{"compound": "orthorhombic CsSnBr3", "space_group": "Pnma", "method": "HSE06+D3", "volume per atom [Å³ per atom]": 37.5}
{"compound": "V6O11F", "space_group": "No. 38", "method": "DFT (r2SCAN)", "largest atom-resolved magnetic moment [μ_B]": 1.18, "magnetic polarization J [T]": 0.46, "absolute DOS spin polarization at EF [%]": 100, "FM stabilisation energy against the most favourable competing order [meV per magnetic atom]": 50}
{"compound": "barium tin antimonide (BaSnSb2)", "space_group": "No. 140", "system": "(100) slab", "method": "r²SCAN+rVV10", "work function φ [eV]": 4.53}
{"compound": "beta-GaAlO3", "system": "ion: O, by: vacancy, directions: 1", "method": "a learned potential (on structures that it relaxed and DFT didn't)", "activation energy for oxygen migration by the vacancy mechanism along the most favourable path, from a machine-learned interatomic potential [eV]": 1.48}